First-principles data

Hf2VCo3 (space group R-3m)
functional: r²SCAN
electron occupation of the 5d subshell per hafnium atom: 3.2
normalized first moment of the occupied Hf 5d projected density of states about E_F: -2.59 eV
electron occupation of the 3d subshell per vanadium atom: 4.0
normalized first moment of the occupied V 3d projected density of states about E_F: -2.27 eV
electron occupation of the 3d subshell per cobalt atom: 7.9
normalized first moment of the occupied Co 3d projected density of states about E_F: -2.15 eV

RhCu3Al6 (space group P3m1)
functional: r²SCAN
electron occupation of the 4d subshell per rhodium atom: 8.6
normalized first moment of the occupied Rh 4d projected density of states about E_F: -3.69 eV
electron occupation of the 3d subshell per copper atom: 9.7
normalized first moment of the occupied Cu 3d projected density of states about E_F: -4.47 eV
electron occupation of the 3p subshell per aluminum atom: 2.3
normalized first moment of the occupied Al 3p projected density of states about E_F: -4.16 eV

Sr3InAlSi2 (space group Imm2)
functional: r²SCAN
electron occupation of the 5s subshell per indium atom: 1.2
normalized first moment of the occupied In 5s projected density of states about E_F: -6.17 eV
electron occupation of the 5p subshell per indium atom: 2.6
normalized first moment of the occupied In 5p projected density of states about E_F: -2.51 eV
electron occupation of the 3p subshell per aluminum atom: 2.6
normalized first moment of the occupied Al 3p projected density of states about E_F: -2.73 eV

LaSc2Pd3 (space group P4/mmm)
functional: r²SCAN
electron occupation of the 5d subshell per lanthanum atom: 2.3
normalized first moment of the occupied La 5d projected density of states about E_F: -1.88 eV
electron occupation of the 4f subshell per lanthanum atom: 0.2
normalized first moment of the occupied La 4f projected density of states about E_F: -1.68 eV
electron occupation of the 3d subshell per scandium atom: 1.7
normalized first moment of the occupied Sc 3d projected density of states about E_F: -2.41 eV

La2Si3O9 (space group C2/m)
functional: r²SCAN
electron occupation of the 2p subshell per oxygen atom: 5.0
occupied O 2p band center relative to the valence band maximum: -2.71 eV

Ca2RuSn3 (space group P63/mmc)
functional: r²SCAN
electron occupation of the 4d subshell per ruthenium atom: 7.7
normalized first moment of the occupied Ru 4d projected density of states about E_F: -2.01 eV
electron occupation of the 5s subshell per tin atom: 1.5
normalized first moment of the occupied Sn 5s projected density of states about E_F: -7.86 eV
electron occupation of the 5p subshell per tin atom: 3.2
normalized first moment of the occupied Sn 5p projected density of states about E_F: -3.25 eV

La2EuRhPt2Pb3 (space group Amm2)
functional: r²SCAN
electron occupation of the 4f subshell per europium atom: 6.8
normalized first moment of the occupied Eu 4f projected density of states about E_F: -0.31 eV
electron occupation of the 4d subshell per rhodium atom: 8.4
normalized first moment of the occupied Rh 4d projected density of states about E_F: -2.14 eV
electron occupation of the 5d subshell per platinum atom: 9.0
normalized first moment of the occupied Pt 5d projected density of states about E_F: -3.17 eV

MoGaB (space group Cmcm)
functional: r²SCAN
electron occupation of the 4d subshell per molybdenum atom: 5.3
normalized first moment of the occupied Mo 4d projected density of states about E_F: -3.31 eV
electron occupation of the 4s subshell per gallium atom: 0.9
normalized first moment of the occupied Ga 4s projected density of states about E_F: -7.37 eV
electron occupation of the 4p subshell per gallium atom: 2.0
normalized first moment of the occupied Ga 4p projected density of states about E_F: -4.71 eV